PBE0@PBE run on Ge₅SiAsP₅, 2D sheet (remark: doubtful) finished: E_vac − E_CBM = 3.45 eV
DFT (PBE) run on MgZn₂O₃, slab model of the (010) surface, ~15 Å thick ({110} of the parent cubic lattice), outermost Zn replaced by Co finished: E_vac − E_VBM = 5.03 eV
RPBE run on Ga₂AlN₃ (P3m1), (112̄0) surface plane, film 9.5 angstroms in thickness (remark: doubtful: it includes the strain energy of another functional's geometry) finished: surface formation energy = 1.67 J/m²
DFT (PBEsol) run on Ga₂AlAs₃ (Cmc2₁), (010) surface plane, film 10.4 angstroms in thickness finished: E_vac − E_CBM = 3.92 eV
DFT-LDA run on Pd, slab model of the (311) surface, thickness ≈ 10 Å, Co substituted for the outermost Pd finished: work function Φ = 4.94 eV
r2SCAN meta-GGA run on beta-MgPd₃ finished: density of electronic states g(E) within roughly 0.4 eV on either side of the Fermi level = 0.770 states/eV per atom
DFT-LDA run on VSn₂SSe₅ (Cm) finished: density of electronic states g(E) within roughly 0.2 eV on either side of the Fermi level = 0.320 states/eV per atom
DFT (PBE) run on HgZnSe2 (P3m1), (11-20) surface, 8.3 Å film finished: E_vac − E_VBM = 5.61 eV
DFT (PBEsol) run on C49 TiSi₂, (001) surface plane, film 7.1 angstroms in thickness finished: work function Φ = 4.49 eV [experiment: TiSi2 (Fddd): work function = 4 eV]
DFT (PBEsol) run on HfZrO₃S (Pmm2), neutral zirconium self-interstitial, vs. pure elements, 24 atoms/cell finished: E_f = 0.24 eV
r2SCAN meta-GGA run on NbWMoSi6 (Fmm2) finished: theoretical energy gap = 0.00 eV
DFT (PBE) run on PbSiGe2 (R3m), P substituting for Ge (next to 1 Pb and 3 Si), 1 in 14 finished: substitution energy E_sub = 0.53 eV
r2SCAN+rVV10 run on Mn3Sn (P63/mmc), (0001) surface, 4.2 Å film finished: density of electronic states g(E) within roughly 0.2 eV on either side of the Fermi level = 0.843 states/eV per atom, near-EF spin polarization = -44.10 %, maximum spin magnetic moment on a single atom = 3.381 μ_B
r2SCAN+rVV10 run on Mg₂BeCd₂Te₅ (R3m), (112̄0) surface plane, film 6.8 angstroms in thickness finished: E_vac − E_CBM = 3.56 eV
PET-MAD-S 1.6 (machine-learned potential) run on TiPtSi₂ (Pmn2₁) finished: cell volume per atom = 15.5 Å3/atom
r2SCAN meta-GGA run on L10 NiFe (P4/mmm) finished: density of electronic states g(E) within roughly 0.2 eV on either side of the Fermi level = 0.622 states/eV per atom, average Fermi velocity = 4.997 10⁵ m/s, near-EF spin polarization = -53.80 %, maximum spin magnetic moment on a single atom = 2.968 μ_B [experiment: Fe0.5Ni0.5 (alloy, Fm-3m): ordered moment = 2.6 μB (for Fe, neutron diffraction and magnetometry)]
MS2 run on Sr₂PbAl₃Ge₃H₃ (R3) (remark: doubtful: it includes the strain energy of another functional's geometry) finished: mixing enthalpy with respect to P3m1 SrAlGeH and P3m1 PbAlGeH = 2.068 meV/atom
DFT (PBE) run on Li2Mg4PtNi (R-3m), neutral Pt-on-Mg antisite (next to 4 Li, 1 Ni and 3 Pt), 32-atom cell, from the pure elements finished: E_f = -0.39 eV
PET-MAD-S 1.6+D3(BJ) (machine-learned potential) run on KRb₅F₆ (C2/m) finished: Hill-averaged shear modulus GH = 15.20 GPa, Young's modulus (Voigt–Reuss–Hill average) = 39.67 GPa, maximum zone-centre phonon frequency ω_max of the modelled cell = 258.0 cm⁻¹, mixing enthalpy with respect to Fm3̄m KF and Fm3̄m RbF = 3.376 meV/atom, νH = 0.305, longitudinal sound velocity vl (polycrystalline) = 3.788 km/s
PET-OMAD-S (machine-learned potential) run on GeSi₉ (R3m) finished: K0 = 86 GPa
HSE06@PBE run on Na₃Li₃Bi₂ (P6̄m2), substitutional antimony on the bismuth site (next to 2 Li and 9 Na), 1/6 substitution finished: theoretical largest energy gap near the Fermi level = 0.754 eV, theoretical HOMO-LUMO gap = 0.754 eV
DFT (PBEsol) run on Mg₃CdF₈ (Cmmm) finished: theoretical energy gap = 4.82 eV
DFT (PBE) run on AuAg₃, slab model of the (111) surface, thickness ≈ 10 Å, Zn substituted for the outermost Ag (remark: doubtful) finished: density of electronic states g(E) within roughly 0.2 eV on either side of the Fermi level = 0.333 states/eV per atom
DFT (PBEsol) run on B1 RbCl finished: unit cell dimension a = 6.540 Å, mass density = 2.871 g/cc, mean distance to the closest neighbouring atom = 3.270 Å, mean Cl–neighbor distance (6 nearest neighbors) = 3.270 Å [experiment: a = 6.57 Å (NaCl structure), density = 2.82 g/cm³ (298 K)]
r2SCAN meta-GGA run on Zn₂Cd₂TeSe₂S (P2) finished: mass density = 5.328 g/cc, mean distance to the closest neighbouring atom = 2.487 Å, unit cell dimension a = 5.909 Å, cell parameter along the b axis = 6.002 Å, cell length c = 5.916 Å, β angle of the conventional unit cell = 90.75 °
DFT (PBEsol) run on 1T-TiSe₂ finished: density of electronic states g(E) within roughly 0.2 eV on either side of the Fermi level = 0.319 states/eV per atom, average Fermi velocity = 4.282 10⁵ m/s
r2SCAN+rVV10 run on HfTiCl₈ (P2), substitutional iodine on the chlorine site (site 4 of 4), 1/24 substitution (remark: doubtful: it includes the strain energy of another functional's geometry) finished: substitution energy E_sub = 1.13 eV
DFT-LDA run on B2 AlRu (Pm-3m), (110) surface, 8.4 Å film finished: mean distance to the closest neighbouring atom = 2.547 Å, film thickness t from the outermost nuclear positions = 6.276 Å, shortest interatomic distance = 2.541 Å
DFT (PBE) run on Li2O (Fm-3m), Zn substituting for Li, 1 in 16 (remark: doubtful: the moment doesn't fit the electron count, so bands are partly filled on this k-mesh) finished: cell spin magnetic moment = 0.531 μ_B, maximum spin magnetic moment on a single atom = 0.105 μ_B
r2SCAN+rVV10 run on SnPtSe₄, 2D sheet, in-plane strain εxx = εyy = -2% finished: E_vac − E_CBM = 4.66 eV
DFT (PBEsol) run on LaBiGa2O6 (R3), neutral Ga vacancy (site 2 of 2), 30-atom cell finished: theoretical largest energy gap near the Fermi level = 2.245 eV, theoretical HOMO-LUMO gap = 0.000 eV
HSE06 hybrid DFT run on MoSe₂, substitutional iron on the molybdenum site in a sheet, 25% Fe doping finished: cell spin magnetic moment = 2 μ_B, maximum spin magnetic moment on a single atom = 3.220 μ_B